[r2SCAN+rVV10] Zn/Si co-substituted AlN in the layered hexagonal phase, kept flat, with cation-site fractions of 8.33% and 8.33%, respectively, in-plane cell vectors of the wurtzite phase's (0001) plane scaled by +1% biaxial strain, one special quasi-random Al40Zn4Si4N48 cell: crystal volume per cation-sublattice site = 18.70 Å^3, c/a = 1.406, (σxx + σyy)/2 with z along the plane normal, tensile positive = -25.4 GPa
[r2SCAN+rVV10] Ca-Zr co-doped wurtzite AlN with 4.17% Ca and 4.17% Zr on the cation sites, zero stress, one Al44Ca2Zr2N48 SQS supercell, best unconstrained minimum-energy path found for switching 48 f.u.: volume per cation at the transition state = 21.99 Å^3, c/a ratio at the transition state = 1.603, calculated Eg (at the transition state) = 3.65 eV
[r2SCAN+rVV10] orthorhombic Pbca (antipolar) Hf0.5Zr0.5O2 doped with Ge at a 6.25% cation-site fraction and made O-deficient by uncompensated vacancies on 3.12% of O sites, relaxed lattice parameters and positions (zero stress), one Hf15Zr15Ge2O62 SQS, no configurational averaging: crystal volume per cation-sublattice site = 33.41 Å^3
[r2SCAN+rVV10] indium and tantalum co-doped HfO2, antipolar orthorhombic phase (Pbca), at 6.25% and 6.25% of cation sites, respectively, relaxed lattice parameters and positions (zero stress), one Hf28In2Ta2O64 SQS, no configurational averaging: crystal volume per cation-sublattice site = 32.83 Å^3
[r2SCAN+rVV10] Pca2₁ HfO2 with 3.12% Ta on cation sites and 1.56% N on anion sites, relaxed lattice parameters and positions (zero stress), one Hf31TaO63N SQS, no configurational averaging: crystal volume per cation-sublattice site = 33.05 Å^3, average anion off-centering along the polar direction, relative to the fluorite sites = 0.285 Å
[r2SCAN+rVV10] wurtzite AlN in which Zn replaces 4.17% of the cations and O replaces 4.17% of the anions, relaxed lattice parameters and positions (zero stress), one Al46Zn2N46O2 SQS, no configurational averaging: crystal volume per cation-sublattice site = 20.84 Å^3, c/a = 1.603, mean dimensionless internal parameter, u = 0.3810
[r2SCAN+rVV10] HfO2 (polar orthorhombic Pca2₁) doped with Yb on 6.25% of the cation sublattice and charge-balanced by vacancies on 1.56% of O sites, fully relaxed, one Hf30Yb2O63 SQS, uniform switching through the tetragonal P4_2/nmc structure (remark: the tetragonal structure is distorted; 4f levels left out): volume per cation at the transition state = 33.44 Å^3, calculated Eg (at the transition state) = 4.44 eV
[r2SCAN+rVV10] Zn-Zr codoped zincblende GaN with 25% and 25% of the cations replaced, respectively, relaxed lattice parameters and positions (zero stress), one Ga24Zn12Zr12N48 SQS, no configurational averaging: crystal volume per cation-sublattice site = 24.89 Å^3